Task: estimate the r2SCAN on r2SCAN+rVV10 geometries result for the reaction La-O + CH3OH → La-OCH3 + H-O of one molecule with one La-O bond in amorphous La2Si2O7 (at one 2.36 Å bond picked for a low transition state, with the attacked La bonded to 6 O, and the leaving O to 1 Si and 2 La at angles of 101° and 165° to the bond) (remark: not checked against measurements; a learned potential made the glass; other bonds change too; the search is unsure in glasses with a metal).
Answer: pre-reaction complex (PRC) formation energy from the free gas molecule and the empty glass host -0.55 eV

Q: What does LAK ΔSCF on r2SCAN geometries give for an O atom (of a hydroxyl; neighbours In at 2.12 Å (which has 6 O), In at 2.12 Å (6 O); H at 0.966 Å; 0.97 Å from the defect) at interstitial H (charge +1; as a hydroxyl; nearest metals In at 2.5 Å, In at 2.5 Å, Ga at 2.5 Å, Ga at 2.5 Å and In at 2.9 Å) in a-In–Ga–Zn–O with cation ratio In:Ga:Zn = 2:1:1 (remark: a learned potential made the glass; without the cell's charged background, about 0.2 eV higher per unit of positive charge)?
A: The O 1s BE shift vs. mean O BE of the defect-free film is 1.85 eV.

Q: What does GGA-PBEsol give for polar orthorhombic (Pca21) HfO2 with La on 12.5% of the cation sites and compensating vacancies on 3.12% of the O sites ((001) film at +2% biaxial strain, one quasi-random Hf28La4O62 cell, lowest unconstrained path found for polarization reversal in 32 formula units) (remark: not checked against measurements; the polar phase is strongly distorted)?
A: The polarization switching barrier is 85.1 meV per formula unit.

Q: What does r2SCAN+rVV10 give for the reaction Si-H + NH3 → Si-NH2 + H2 of one molecule with one Si-H bond in Si52N56H16 supercell representing Si-rich amorphous SiN:H with 13 at% H (lowest identified by screening such bonds) (remark: this method missed its lab check on reaction energies; the glass is a bond-switching model)?
A: The net reaction energy (zero at infinitely separated molecule and glass, byproduct evolved as free gas, exothermic negative) is -0.86 eV.